Calculated properties

With r2SCAN+SOC, we obtain for UTcC2 [Pnma, #62] (remark: doubtful: it includes the strain energy of another functional's geometry) a heat of formation of -0.35 eV atom⁻¹.
Calculations on ScRuGa5 [P4/mmm, #123] with HSE06 yield a D(E) averaged from about 0.4 eV below to about 0.4 eV above EF of 0.306 states/eV per atom.
Calculations on Te2As2S [R-3m, #166] with rVV10 yield a conduction-band effective mass of 0.08 m0.
With PBEsol, we obtain for a neutral Sn-on-Cr antisite in CrSnO2 [P63/mmc] (32-atom cell, from the pure elements) a ΔEf of 1.67 eV.
With vdW-DF3-opt1, we obtain for ScRuPtSn (100) [I-4m2, #119] (8.6 Å film) (remark: doubtful: it includes the strain energy of another functional's geometry) a surface energy σ of 1.79 J/m^2.
With HSE06, we obtain for Rh4NiIn5 (101) [P4/mmm, #123] (9.2 Å film) (remark: doubtful: it includes the strain energy of another functional's geometry) a surface energy σ of 1.84 J/m^2.
Calculations on neutral H in an interstitial position (H_i) in RbMgIrCl6 [P312, #149] (27-atom cell) with PBEsol yield a net spin magnetisation per cell of 1 Bohr magnetons.
Calculations on Ca2VO4 (010) [Pbam, #55] (13.7 Å film) with r²SCAN yield a theoretical band gap of 1.07 eV.